Computed values

| crystal | symmetry | theory | Debye temperature Θ<sub>D</sub> from the average sound velocity [K] |
|---|---|---|---|
| Mg2PbF6 | P-31m | LDA | 354.3 |